Calculations on PdIn in Fm-3m with r²SCAN yield a volumetric mass density of 9.19 g/cm^3, a decomposition energy (negative if stable) of 251 meV per atom, a cohesive energy of the solid of 3.57 eV per atom and an electronic density of states at the Fermi level N(E_F) of 0.37 per eV per atom.

Calculations on Ag2SnGeSe4 in I222 with r²SCAN+rVV10 yield a volumetric mass density of 6.11 g/cm^3, a decomposition energy (negative if stable) of 56 meV per atom and a cohesive energy of the solid of 3.32 eV per atom.

With r²SCAN, we obtain for TbRhBi in P-62m a volumetric mass density of 11.71 g/cm^3, a decomposition energy (negative if stable) of -17 meV per atom and an electronic density of states at the Fermi level N(E_F) of 0.49 per eV per atom.

Calculations on low-temperature Na2Ti3Cl8 with r²SCAN yield a volumetric mass density of 2.76 g/cm^3 and a cohesive energy of the solid of 3.90 eV per atom.

With r²SCAN, we obtain for MgZrNb2S6 in Cm a volumetric mass density of 4.19 g/cm^3, a cohesive energy of the solid of 5.28 eV per atom and an electronic density of states at the Fermi level N(E_F) of 0.534 per eV per atom.

Calculations on CuNiO2 in P3121 with r²SCAN yield a volumetric mass density of 6.86 g/cm^3, a decomposition energy (negative if stable) of 49 meV per atom and a cohesive energy of the solid of 4.47 eV per atom.

Calculations on Lu2S3 in Pnma with PBE yield a volumetric mass density of 5.97 g/cm^3, a decomposition energy (negative if stable) of 28 meV per atom and a cohesive energy of the solid of 5.51 eV per atom. Experiment gives Lu2S3 (rhombohedral, R-3c) a density of 6.26 g/cm³ (298 K).

With r²SCAN, we obtain for La5Re3N11 in P4/mmm a volumetric mass density of 8.99 g/cm^3, a decomposition energy (negative if stable) of 45 meV per atom, a cohesive energy of the solid of 6.08 eV per atom and an electronic density of states at the Fermi level N(E_F) of 0.23 per eV per atom.

With r²SCAN+rVV10, we obtain for BaFe2O4 in C2 a volumetric mass density of 4.69 g/cm^3 and a cohesive energy of the solid of 5.53 eV per atom. Experimentally, BaFe2O4 (hexagonal, P63/mmc) has a density of 4.78 g/cm³ (298 K, X-ray).

Calculations on TlDyF4 in P4/mmm with r²SCAN yield a volumetric mass density of 7.56 g/cm^3 and a decomposition energy (negative if stable) of 47 meV per atom.

Calculations on UWC2 in Pnma with PBE yield a volumetric mass density of 14.72 g/cm^3, a decomposition energy (negative if stable) of -179 meV per atom, a cohesive energy of the solid of 7.92 eV per atom and an electronic density of states at the Fermi level N(E_F) of 0.64 per eV per atom.

Calculations on Ag4Sn3Se5 in R-3m with PBE yield a volumetric mass density of 6.55 g/cm^3, a decomposition energy (negative if stable) of 35 meV per atom and a cohesive energy of the solid of 2.96 eV per atom.

With PBE, we obtain for GeO2 in I213 a volumetric mass density of 2.65 g/cm^3, a decomposition energy (negative if stable) of 72 meV per atom and a cohesive energy of the solid of 4.85 eV per atom. In the lab, GeO2 (phase not stated) shows a cohesive energy of 5.01 eV per atom (heats of formation). In the lab, GeO2 (α) shows a density of 6.239 g/cm³.

With PBE, we obtain for Mn3Co3Ge2S in P-62m a volumetric mass density of 7.77 g/cm^3, a decomposition energy (negative if stable) of 102 meV per atom, a cohesive energy of the solid of 4.35 eV per atom and an electronic density of states at the Fermi level N(E_F) of 0.64 per eV per atom.

With r²SCAN, we obtain for CsLaCd3Te5 in R3m a volumetric mass density of 5.36 g/cm^3, a decomposition energy (negative if stable) of 32 meV per atom and a cohesive energy of the solid of 2.95 eV per atom.

With r²SCAN, we obtain for Ra3Al2O6 in P-1 a volumetric mass density of 6.50 g/cm^3, a decomposition energy (negative if stable) of 13 meV per atom and a cohesive energy of the solid of 5.59 eV per atom.

With PBE, we obtain for MnIr in P63/mmc a volumetric mass density of 15.03 g/cm^3, a decomposition energy (negative if stable) of 170 meV per atom, a cohesive energy of the solid of 5.77 eV per atom and an electronic density of states at the Fermi level N(E_F) of 0.95 per eV per atom.

With r²SCAN+U, we obtain for YMoO3 in R3c a volumetric mass density of 5.94 g/cm^3 and a decomposition energy (negative if stable) of 37 meV per atom.

With r²SCAN, we obtain for Sr10Cu2S7 in P-3m1 (spin polarisation off) a volumetric mass density of 3.59 g/cm^3, a cohesive energy of the solid of 4.26 eV per atom and an electronic density of states at the Fermi level N(E_F) of 0.195 per eV per atom.

Calculations on Li3FeO4 in Cmmm with r²SCAN yield a volumetric mass density of 3.66 g/cm^3, a decomposition energy (negative if stable) of 77 meV per atom and a cohesive energy of the solid of 4.40 eV per atom.

Calculations on HgRhF6 in R-3 with r²SCAN yield a volumetric mass density of 6.19 g/cm^3, a decomposition energy (negative if stable) of -44 meV per atom and a cohesive energy of the solid of 3.07 eV per atom.

With r²SCAN, we obtain for VMn2B3 in Cmcm a volumetric mass density of 6.25 g/cm^3, a cohesive energy of the solid of 5.53 eV per atom and an electronic density of states at the Fermi level N(E_F) of 0.328 per eV per atom.

Calculations on NaCrSe2 in R-3m with r²SCAN yield a volumetric mass density of 4.67 g/cm^3, a decomposition energy (negative if stable) of -95 meV per atom and a cohesive energy of the solid of 3.51 eV per atom.

With r²SCAN, we obtain for AuCdAl in F-43m a volumetric mass density of 9.01 g/cm^3, a decomposition energy (negative if stable) of 120 meV per atom, a cohesive energy of the solid of 2.91 eV per atom and an electronic density of states at the Fermi level N(E_F) of 0.34 per eV per atom.

Calculations on Th2Zn17-type Y2Co17 with r²SCAN yield a volumetric mass density of 8.21 g/cm^3, a decomposition energy (negative if stable) of -16 meV per atom, a cohesive energy of the solid of 4.73 eV per atom and an electronic density of states at the Fermi level N(E_F) of 0.89 per eV per atom. Measurements on Y2Co17 (Th2Ni17 type, P63/mmc) find a density of 8.003 g/cm³ (X-ray density).

Calculations on V2O5 in C2/m with r²SCAN+rVV10 yield a volumetric mass density of 3.46 g/cm^3 and a cohesive energy of the solid of 5.90 eV per atom. Experimentally, V2O5 (orthorhombic, Pmmn) has a cohesive energy of 3802 kJ/mol (atomization energy at 0 K). Experimentally, V2O5 (rhombic, Pmmn) has a density of 3.357 g/cm³ (291 K).

Calculations on La2CdAl3 in P63/mmc with r²SCAN yield a volumetric mass density of 5.63 g/cm^3, a cohesive energy of the solid of 3.77 eV per atom and an electronic density of states at the Fermi level N(E_F) of 0.385 per eV per atom.

With r²SCAN, we obtain for Ta2WRh in Fm-3m a volumetric mass density of 16.50 g/cm^3, a decomposition energy (negative if stable) of 67 meV per atom, a cohesive energy of the solid of 7.59 eV per atom and an electronic density of states at the Fermi level N(E_F) of 0.87 per eV per atom.

Calculations on Y2PdPt5 in P4/mmm with PBE yield a volumetric mass density of 14.92 g/cm^3, a decomposition energy (negative if stable) of 0 meV per atom, a cohesive energy of the solid of 5.94 eV per atom and an electronic density of states at the Fermi level N(E_F) of 0.76 per eV per atom.

Calculations on FeF4 in Cmmm with r²SCAN yield a volumetric mass density of 3.35 g/cm^3, a decomposition energy (negative if stable) of 62 meV per atom and a cohesive energy of the solid of 3.77 eV per atom.

With r²SCAN, we obtain for triclinic Mg2B2O5 a volumetric mass density of 2.92 g/cm^3, a decomposition energy (negative if stable) of -21 meV per atom and a cohesive energy of the solid of 6.18 eV per atom. In experiments on Mg2B2O5 (P-1), the density is 2.92 g/cm³ (triclinic).

Calculations on TiMo2C2 in Pbcn with r²SCAN yield a volumetric mass density of 7.56 g/cm^3, a cohesive energy of the solid of 6.71 eV per atom and an electronic density of states at the Fermi level N(E_F) of 0.43 per eV per atom.